First-principles data

Within HSE03, Sc2W in I4/mmm, #139 is found to have a volume per atom of 21.3 Å3/atom.
CsTlCu2F4 in I222 was studied in PBEsol, where its volume per atom equals 19.7 Å3/atom.
Zr2NbSb in P4/mmm, #123 was studied in PBEsol, where its volume per atom equals 20.4 Å3/atom.
Within r2SCAN, Mn2Zn5Ga in Pbam, #55 is found to have a volume per atom of 13.8 Å3/atom.
MoTlOF2 in Imma, #74 (Imma order) was studied in PBEsol, where its volume per atom equals 14.3 Å3/atom.
Within r2SCAN, Mo2W2PdPt7 in Pmm2, #25 (-1.5% biaxial strain in the (001) plane) is found to have a volume per atom of 14.9 Å3/atom.
Ag4SiGeS6 in Cm (at 4 GPa) was studied in PBEsol, where its volume per atom equals 19.7 Å3/atom.
Within PBEsol, Zr2S in P63/mmc, #194 is found to have a volume per atom of 19.7 Å3/atom.